[HSE06 ΔSCF on r2SCAN+rVV10 geometries] (0001)-oriented hexagonal La2O3 with a hydroxylated surface carrying 10.0 OH sites per nm², C atom (in C6H16N2Zr; bonded to 3 H and C; one of 2 alike) of the adsorbed product of the step O-H* + O-Zr(NEtMe)3* → (O)2Zr(NEtMe)2* + HNEtMe (earlier: Zr(NEtMe)4 binds at O-H and loses NEtMe as HNEtMe), surface coverage 0.83 nm⁻² (remark: its lab check passed, but had no case like this; one of several forms of this termination; the surface is metastable, as it has a lower form; the product may have lower forms; a little less sure, as it converged slowly): C 1s BE (vs. E_vac of the adsorbate-free surface, one-point calibration to experiment) = 288.60 eV